Computed values

r2SCAN+U shifted to the HSE06 gap gives Ti2NbO6 (P-31m, trigonal) a refractive index n (λ → ∞) of 2.92, a high-frequency dielectric constant ε∞ of 8.55, a real part of the complex refractive index at 589 nm of 2.44, an optical birefringence (λ → ∞) of 0.845, a Δn(589 nm) of 0.384 and a photon energy at which the direct absorption coefficient reaches 1 μm⁻¹ of 1.15 eV.
r2SCAN shifted to the HSE06 gap gives double perovskite Sr2ScSbO6 (P21/c, monoclinic) a refractive index n (λ → ∞) of 1.90, a high-frequency dielectric constant ε∞ of 3.60, a real part of the complex refractive index at 589 nm of 1.93, an optical birefringence (λ → ∞) of 0.009, a Δn(589 nm) of 0.009 and an Abbe number of 47.
r2SCAN+rVV10 shifted to the HSE06 gap gives ThGeI6 (P-31m, trigonal) a refractive index n (λ → ∞) of 2.33, a high-frequency dielectric constant ε∞ of 5.41, a real part of the complex refractive index at 589 nm of 2.52, an optical birefringence (λ → ∞) of 0.141, a Δn(589 nm) of 0.194 and an Abbe number of 8.0.
r2SCAN shifted to the HSE06 gap gives SrSiS3 (C2/m, monoclinic) a refractive index n (λ → ∞) of 2.18, a high-frequency dielectric constant ε∞ of 4.75, a real part of the complex refractive index at 589 nm of 2.26, an optical birefringence (λ → ∞) of 0.127, a Δn(589 nm) of 0.148 and an Abbe number of 22.
r2SCAN+rVV10 shifted to the HSE06 gap predicts that Rb(N2)(N3) (Pmmn, orthorhombic) has a refractive index n (λ → ∞) of 1.64, a high-frequency dielectric constant ε∞ of 2.70, a real part of the complex refractive index at 589 nm of 1.68, an optical birefringence (λ → ∞) of 0.500, a Δn(589 nm) of 0.532 and an Abbe number of 25.
r2SCAN shifted to the HSE06 gap predicts that La2GeS5 (P21/c, monoclinic) has a refractive index n (λ → ∞) of 2.51, a high-frequency dielectric constant ε∞ of 6.30, a real part of the complex refractive index at 589 nm of 2.66, an optical birefringence (λ → ∞) of 0.102, a Δn(589 nm) of 0.125 and an Abbe number of 13.
r2SCAN+rVV10 shifted to the HSE06 gap gives antifluorite potassium bromoplatinate a refractive index n (λ → ∞) of 2.13, a high-frequency dielectric constant ε∞ of 4.52, a real part of the complex refractive index at 589 nm of 2.33, a photon energy at which the direct absorption coefficient reaches 1 μm⁻¹ of 2.66 eV, a theoretical absorption onset energy minus bandgap of 0.67 eV and a photon energy at which the direct absorption coefficient reaches 10 μm⁻¹ of 2.84 eV.
r2SCAN+rVV10 shifted to the HSE06 gap gives C6H6N2O2 (P21/c, monoclinic) a refractive index n (λ → ∞) of 2.02, a high-frequency dielectric constant ε∞ of 4.08, a real part of the complex refractive index at 589 nm of 2.31, an optical birefringence (λ → ∞) of 0.876, a Δn(589 nm) of 1.377 and a photon energy at which the direct absorption coefficient reaches 1 μm⁻¹ of 2.65 eV.
r2SCAN shifted to the HSE06 gap predicts that CuMgPt2O6 (Cmmm) has a refractive index n (λ → ∞) of 2.51, a high-frequency dielectric constant ε∞ of 6.32, a real part of the complex refractive index at 589 nm of 2.68, an optical birefringence (λ → ∞) of 0.103, a Δn(589 nm) of 0.132 and a photon energy at which the direct absorption coefficient reaches 1 μm⁻¹ of 2.68 eV.
r2SCAN+rVV10 shifted to the HSE06 gap predicts that KCaLaCl6 (P-31c) has a refractive index n (λ → ∞) of 1.62, a high-frequency dielectric constant ε∞ of 2.62, a real part of the complex refractive index at 589 nm of 1.64, an optical birefringence (λ → ∞) of 0.026, a Δn(589 nm) of 0.028 and an Abbe number of 48.
r2SCAN shifted to the HSE06 gap + SOC predicts that HfAt2O7 (Cmcm) has a refractive index n (λ → ∞) of 2.28, a high-frequency dielectric constant ε∞ of 5.18, a real part of the complex refractive index at 589 nm of 2.42, an optical birefringence (λ → ∞) of 0.467, a Δn(589 nm) of 0.626 and an Abbe number of 10.
r2SCAN shifted to the HSE06 gap gives cesium difluorophosphate (Pnma, orthorhombic) a refractive index n (λ → ∞) of 1.47, a high-frequency dielectric constant ε∞ of 2.17, a real part of the complex refractive index at 589 nm of 1.48, an optical birefringence (λ → ∞) of 0.046, a Δn(589 nm) of 0.048 and an Abbe number of 84.
r2SCAN+rVV10 shifted to the HSE06 gap gives Ca2ZnSb2 (P21/c, monoclinic) a refractive index n (λ → ∞) of 3.39, a high-frequency dielectric constant ε∞ of 11.5, a real part of the complex refractive index at 589 nm of 4.47, an optical birefringence (λ → ∞) of 0.089, a Δn(589 nm) of 0.477 and a photon energy at which the direct absorption coefficient reaches 1 μm⁻¹ of 1.58 eV.
r2SCAN shifted to the HSE06 gap predicts that RbPuO(AsO4) (C2/c, monoclinic) has a refractive index n (λ → ∞) of 1.85, a high-frequency dielectric constant ε∞ of 3.41, a real part of the complex refractive index at 589 nm of 1.91, an optical birefringence (λ → ∞) of 0.307, a Δn(589 nm) of 0.415 and a photon energy at which the direct absorption coefficient reaches 1 μm⁻¹ of 3.15 eV.
r2SCAN shifted to the HSE06 gap predicts that NaTlIrF6 (P-31c, trigonal) has a refractive index n (λ → ∞) of 1.61, a high-frequency dielectric constant ε∞ of 2.60, a real part of the complex refractive index at 589 nm of 1.66, an optical birefringence (λ → ∞) of 0.008, a Δn(589 nm) of 0.033 and a photon energy at which the direct absorption coefficient reaches 1 μm⁻¹ of 1.95 eV.
r2SCAN+U shifted to the HSE06 gap predicts that Na2BaMn(PO4)2 (P-3m1) has a refractive index n (λ → ∞) of 1.66, a high-frequency dielectric constant ε∞ of 2.76, a real part of the complex refractive index at 589 nm of 1.68, an optical birefringence (λ → ∞) of 0.022, a Δn(589 nm) of 0.022 and an Abbe number of 65.